Calculated properties

Q: What does PET-OMAD-S (machine-learned potential) give for Sn3S2Se (space group No. 15)?
A: The shear modulus (Hill average) is 23.17 GPa, the Young's modulus (Hill average) is 60.87 GPa, the Poisson's ratio (Hill average) is 0.314, the longitudinal speed of sound in a polycrystal is 3.889 km/s, the transverse speed of sound in a polycrystal is 2.027 km/s and the elastic Debye temperature is 232.5 K.